Computed values

1. FeCoMnNi in Pmmm, No. 47: PBEsol lowest q = 0 optical phonon frequency ν_opt (minus sign if imaginary) 214.7 cm-1